Computed values

(101) surface of α-cristobalite SiO2 with a single-silanol density of 4.9 nm⁻², etch step (*O)3SiBr + H2O(g) → (*O)3Si(OH) + HBr(g) (H2O replacing Br), periodic slab with a lateral area of 1.63 nm²; HSE06-D3(BJ)//r2SCAN+rVV10 (remark: r2SCAN+rVV10 missed its lab check on barriers; a higher saddle may lie on the way); activation barrier (from the adsorbed state) 1.03 eV; transition-state energy (relative to the separated reactants) 0.43 eV; reverse barrier (from the adsorbed products) 0.99 eV
Si(100)-(2×1) with two H per dimer, one on each dimer atom, reaction hexyne → C6H10* (in which the surface's Si-Si bond parts; hexyne = 3-hexyne), lateral cell area: 1.18 nm²; optB88-vdW//r2SCAN+rVV10 (remark: r2SCAN+rVV10 missed its lab check on barriers); activation barrier (from the adsorbed state) 1.76 eV; transition-state energy (relative to the separated reactants) 1.24 eV